Computed values

DFT (r2SCAN) run on Al4Au3La2Ge (P-4m2, #115), -1% uniaxial strain along [100] finished: theoretical VBM–CBM gap = 0.00 eV
DFT (PBEsol) run on TaInFe2O6 (R3, #146) finished: ΔHf = -1.71 eV atom⁻¹